G0W0@ωB97X-D3(BJ)//ωB97X-D3(BJ) gives gaseous WHCl4 (name: tetrachlorohydridotungsten) (remark: not checked against measurements) a BE of occupied level 7 (levels counted from the highest, degeneracies grouped) of 13.0 eV, a BE of occupied level 8 (levels counted from the highest, degeneracies grouped) of 13.3 eV, a BE of occupied level 9 (levels counted from the highest, degeneracies grouped) of 13.8 eV, a BE of occupied level 10 (levels counted from the highest, degeneracies grouped) of 14.2 eV, a BE of occupied level 11 (levels counted from the highest, degeneracies grouped) of 14.3 eV and a BE of occupied level 12 (levels counted from the highest, degeneracies grouped) of 14.5 eV.